{"compound": "short-circuited Pd/PbTiO3/Pd heterostructure (tetragonal P4mm film, all layers (001)-oriented)", "system": "16 cation planes thick, ending in TiO2 below and PbO above, fcc Pd strained to fit the film, abrupt single-domain model, polarized toward the top interface, planes counted from the interface that the polarization points away from", "method": "r2SCAN+rVV10", "remark": "not checked against measurements", "mean cation Bader charge in cation plane 1 [e]": 2.23, "mean cation Bader charge in cation plane 2 [e]": 1.43, "mean cation Bader charge in cation plane 3 [e]": 2.29, "mean cation Bader charge in cation plane 4 [e]": 1.43, "mean cation Bader charge in cation plane 5 [e]": 2.29, "mean cation Bader charge in cation plane 6 [e]": 1.43}
{"compound": "short-circuited Ru/wz-AlN/Ru heterostructure with all layers (0001)-oriented", "system": "12 cation planes thick, hcp Ru strained to fit the film, abrupt single-domain model, planes counted from the interface that the polarization points away from", "method": "r2SCAN+rVV10", "remark": "not checked against measurements", "mean cation Bader charge in cation plane 1 [e]": 2.39, "mean cation Bader charge in cation plane 2 [e]": 2.40, "mean cation Bader charge in cation plane 3 [e]": 2.40, "mean cation Bader charge in cation plane 4 [e]": 2.40, "mean cation Bader charge in cation plane 5 [e]": 2.40, "mean cation Bader charge in cation plane 6 [e]": 2.40}
{"compound": "ferroelectric o-phase (Pca21) Hf0.5Zr0.5O2 (001) layer between two grounded W (110) contacts", "system": "8 cation planes thick, ordered alloy, bcc W strained to fit the film, abrupt single-domain model, polarization counted from cubic fluorite, with W in place of all the outermost cations and 1 O added for each outermost cation at its top interface, polarized toward the top interface, planes counted from the interface that the polarization points away from", "method": "r2SCAN+rVV10", "remark": "not checked against measurements", "mean cation Bader charge in cation plane 1 [e]": 2.44, "mean cation Bader charge in cation plane 2 [e]": 2.67, "mean cation Bader charge in cation plane 3 [e]": 2.67, "mean cation Bader charge in cation plane 4 [e]": 2.67, "mean cation Bader charge in cation plane 5 [e]": 2.67, "mean cation Bader charge in cation plane 6 [e]": 2.67}
{"compound": "ferroelectric o-phase (Pca21) Hf0.5Zr0.5O2 (001) layer between two grounded Mo (110) contacts", "system": "8 cation planes thick, ordered alloy, bcc Mo strained to fit the film, abrupt single-domain model, polarization counted from cubic fluorite, with 1/2 F added for each outermost cation at its top interface, polarized away from the top interface, planes counted from the interface that the polarization points away from", "method": "r2SCAN+rVV10", "remark": "not checked against measurements", "mean cation Bader charge in cation plane 1 [e]": 2.59, "mean cation Bader charge in cation plane 2 [e]": 2.67, "mean cation Bader charge in cation plane 3 [e]": 2.67, "mean cation Bader charge in cation plane 4 [e]": 2.67, "mean cation Bader charge in cation plane 5 [e]": 2.67, "mean cation Bader charge in cation plane 6 [e]": 2.67}
{"compound": "a shorted capacitor of wurtzite GaN (0001) between Re(0001) electrodes", "system": "8 cation planes thick, hcp Re strained to fit the film, abrupt single-domain model, planes counted from the interface that the polarization points away from", "method": "r2SCAN+rVV10", "remark": "not checked against measurements", "mean cation Bader charge in cation plane 1 [e]": 1.58, "mean cation Bader charge in cation plane 2 [e]": 1.62, "mean cation Bader charge in cation plane 3 [e]": 1.62, "mean cation Bader charge in cation plane 4 [e]": 1.62, "mean cation Bader charge in cation plane 5 [e]": 1.62, "mean cation Bader charge in cation plane 6 [e]": 1.62}
{"compound": "a shorted capacitor of wurtzite AlN (0001) between Mo(110) electrodes", "system": "8 cation planes thick, bcc Mo strained to fit the film, abrupt single-domain model, polarized from bottom to top, with one N moved from the film's outermost layer into the electrode at the bottom interface, one per 42 Å², neutral cell, planes counted from the interface that the polarization points away from", "method": "r2SCAN+rVV10", "remark": "not checked against measurements", "mean cation Bader charge in cation plane 1 [e]": 2.08, "mean cation Bader charge in cation plane 2 [e]": 2.40, "mean cation Bader charge in cation plane 3 [e]": 2.40, "mean cation Bader charge in cation plane 4 [e]": 2.40, "mean cation Bader charge in cation plane 5 [e]": 2.40, "mean cation Bader charge in cation plane 6 [e]": 2.40}
{"compound": "short-circuited WN(0001)/Al0.67Sc0.33N(0001)/WN(0001) capacitor with a wurtzite film and W-terminated electrodes", "system": "8 cation planes thick, ordered alloy with zigzag chains of the rarer cation, NiAs-type WN strained to fit the film, abrupt single-domain model, planes counted from the interface that the polarization points away from", "method": "r2SCAN+rVV10", "remark": "not checked against measurements", "mean cation Bader charge in cation plane 1 [e]": 2.17, "mean cation Bader charge in cation plane 2 [e]": 2.23, "mean cation Bader charge in cation plane 3 [e]": 2.23, "mean cation Bader charge in cation plane 4 [e]": 2.23, "mean cation Bader charge in cation plane 5 [e]": 2.23, "mean cation Bader charge in cation plane 6 [e]": 2.23}
{"compound": "ferroelectric o-phase (Pca21) Hf0.5Zr0.5O2 (111) layer between two grounded Ru (0001) contacts", "system": "6 cation planes thick, ordered alloy, hcp Ru strained to fit the film, abrupt single-domain model, polarization counted from cubic fluorite, with Nb in place of all the outermost cations and 1/2 O added for each outermost cation at its top interface, polarized away from the top interface, planes counted from the interface that the polarization points away from", "method": "r2SCAN+rVV10", "remark": "not checked against measurements", "mean cation Bader charge in cation plane 1 [e]": 2.75, "mean cation Bader charge in cation plane 2 [e]": 2.67, "mean cation Bader charge in cation plane 3 [e]": 2.67, "mean cation Bader charge in cation plane 4 [e]": 2.67, "mean cation Bader charge in cation plane 5 [e]": 2.67, "mean cation Bader charge in cation plane 6 [e]": 2.51}
{"compound": "Pt(111)/w-Al0.67Sc0.33N(0001)/Pt(111) capacitor in short circuit", "system": "8 cation planes thick, ordered alloy with zigzag chains of the rarer cation, fcc Pt strained to fit the film, abrupt single-domain model, with 1/3 N added for each outermost cation at its top interface, polarized toward the top interface, planes counted from the interface that the polarization points away from", "method": "r2SCAN+rVV10", "remark": "not checked against measurements", "mean cation Bader charge in cation plane 1 [e]": 2.23, "mean cation Bader charge in cation plane 2 [e]": 2.23, "mean cation Bader charge in cation plane 3 [e]": 2.23, "mean cation Bader charge in cation plane 4 [e]": 2.23, "mean cation Bader charge in cation plane 5 [e]": 2.23, "mean cation Bader charge in cation plane 6 [e]": 2.23}
{"compound": "short-circuited Ag/BaTiO3/Ag heterostructure (tetragonal P4mm film, all layers (001)-oriented)", "system": "17 cation planes thick, ending in TiO2, fcc Ag strained to fit the film, abrupt single-domain model, planes counted from the interface that the polarization points away from", "method": "r2SCAN+rVV10", "remark": "not checked against measurements", "mean cation Bader charge in cation plane 1 [e]": 2.21, "mean cation Bader charge in cation plane 2 [e]": 1.56, "mean cation Bader charge in cation plane 3 [e]": 2.29, "mean cation Bader charge in cation plane 4 [e]": 1.56, "mean cation Bader charge in cation plane 5 [e]": 2.29, "mean cation Bader charge in cation plane 6 [e]": 1.56}
{"compound": "short-circuited RuAl(110)/Hf0.5Zr0.5O2(001)/RuAl(110) capacitor with a ferroelectric Pca2_1 film", "system": "8 cation planes thick, ordered alloy, CsCl-type RuAl strained to fit the film, abrupt single-domain model, polarization counted from cubic fluorite, planes counted from the interface that the polarization points away from", "method": "r2SCAN+rVV10", "remark": "not checked against measurements", "mean cation Bader charge in cation plane 1 [e]": 2.49, "mean cation Bader charge in cation plane 2 [e]": 2.67, "mean cation Bader charge in cation plane 3 [e]": 2.67, "mean cation Bader charge in cation plane 4 [e]": 2.67, "mean cation Bader charge in cation plane 5 [e]": 2.67, "mean cation Bader charge in cation plane 6 [e]": 2.67}
{"compound": "shorted metal-ferroelectric-metal structure of Pca2_1 ZrO2(001) with V-terminated VN(111) as top and bottom electrodes", "system": "abrupt-interface monodomain model, film of 8 cation planes numbered in the direction P points, VN (rock salt) epitaxially strained to the film, P vs. cubic fluorite", "method": "r2SCAN+rVV10", "remark": "not checked against measurements; the electrode is strained by up to 5.0%", "mean cation Bader charge in cation plane 1 [e]": 2.36, "mean cation Bader charge in cation plane 2 [e]": 2.67, "mean cation Bader charge in cation plane 3 [e]": 2.68, "mean cation Bader charge in cation plane 4 [e]": 2.68, "mean cation Bader charge in cation plane 5 [e]": 2.68, "mean cation Bader charge in cation plane 6 [e]": 2.68}
{"compound": "short-circuited thin-film capacitor of (001)-oriented P4mm PbTiO3 contacted by the SrO planes of two SrIrO3(001) electrodes", "system": "17 cation planes thick, ending in TiO2, cubic perovskite SrIrO3 strained to fit the film, abrupt single-domain model, planes counted from the interface that the polarization points away from", "method": "r2SCAN+rVV10", "remark": "not checked against measurements", "mean cation Bader charge in cation plane 1 [e]": 2.31, "mean cation Bader charge in cation plane 2 [e]": 1.44, "mean cation Bader charge in cation plane 3 [e]": 2.32, "mean cation Bader charge in cation plane 4 [e]": 1.44, "mean cation Bader charge in cation plane 5 [e]": 2.32, "mean cation Bader charge in cation plane 6 [e]": 1.44}
{"compound": "short-circuited Pt(111)/Hf0.5Zr0.5O2(111)/Pt(111) capacitor with the film in the ferroelectric Pca2_1 phase", "system": "single-domain ordered-alloy slab with 6 cation planes, face-centered cubic platinum strained to match it, abrupt contacts, P = 0 for cubic fluorite, planes indexed in the direction of P", "method": "r2SCAN+rVV10", "remark": "not checked against measurements; an electrode reconstructed", "mean cation Bader charge in cation plane 1 [e]": 2.62, "mean cation Bader charge in cation plane 2 [e]": 2.67, "mean cation Bader charge in cation plane 3 [e]": 2.67, "mean cation Bader charge in cation plane 4 [e]": 2.67, "mean cation Bader charge in cation plane 5 [e]": 2.67, "mean cation Bader charge in cation plane 6 [e]": 2.58}
{"compound": "a shorted capacitor of polar (Pca21) HfO2 (001) between Co-ended CoSi2(001) electrodes", "system": "8 cation planes thick, fluorite-type CoSi2 strained to fit the film, abrupt single-domain model, polarization counted from cubic fluorite, planes counted from the interface that the polarization points away from", "method": "r2SCAN+rVV10", "remark": "not checked against measurements; the electrode is strained by up to 5.6%", "mean cation Bader charge in cation plane 1 [e]": 2.60, "mean cation Bader charge in cation plane 2 [e]": 2.66, "mean cation Bader charge in cation plane 3 [e]": 2.66, "mean cation Bader charge in cation plane 4 [e]": 2.66, "mean cation Bader charge in cation plane 5 [e]": 2.66, "mean cation Bader charge in cation plane 6 [e]": 2.66}